Computed values

Compound & Case & Theory & Result \\
\hline
protonolysis reaction W(OH)Cl4(g) + H2O(g) → W(OH)2Cl3(g) + HCl(g) & - & ωB97X-D3(BJ) & r(W–Cl) of the reacting bond in the first reactant 2.24 Å; W-Cl Mayer BO (reacting bond, reactant 1) 1.20; net charge on the W atom in reactant 1 by Hirshfeld partitioning 0.59 e; H–O bond length (reacting bond, second reactant) 0.96 Å; Mayer bond order (MBO) of the reactive H–O bond in the second reactant 1.00 \\
the product complex of the gas-phase ligand exchange WO2Cl2 + AlH(CH3)2 → WH(O)2Cl + Al(CH3)2Cl & singlet & ωB97X-D3(BJ) & W–Cl distance (bond broken in the reaction) 2.61 Å; Mayer bond order of the reaction's scissile W–Cl bond 0.48; Al–H distance (bond broken in the reaction) 3.74 Å; Mayer bond order of the reaction's scissile Al–H bond 0.00; W–H distance (bond formed in the reaction) 1.70 Å; Mayer bond order of the new W–H bond made by the reaction 0.97 \\
ligand-exchange pathway from WH$_3$(O)Cl + BH$_3$ to WH$_4$(O) + BH$_2$Cl in the gas phase & - & ωB97X-D3(BJ) & r(W–Cl) of the reacting bond in the first reactant 2.27 Å; W-Cl Mayer BO (reacting bond, reactant 1) 1.09; net charge on the W atom in reactant 1 by Hirshfeld partitioning 0.56 e; B–H bond length (reacting bond, second reactant) 1.20 Å; Mayer bond order (MBO) of the reactive B–H bond in the second reactant 0.98; Hirshfeld charge on B in the second reactant 0.18 e \\
the gas-phase ligand exchange WHCl4 + AlH3 → WH2Cl3 + AlH2Cl & - & ωB97X-D3(BJ) & r(W–Cl) of the reacting bond in the first reactant 2.25 Å; W-Cl Mayer BO (reacting bond, reactant 1) 1.18; net charge on the W atom in reactant 1 by Hirshfeld partitioning 0.49 e; Al–H bond length (reacting bond, second reactant) 1.59 Å; Mayer bond order (MBO) of the reactive Al–H bond in the second reactant 0.95; Hirshfeld charge on Al in the second reactant 0.49 e \\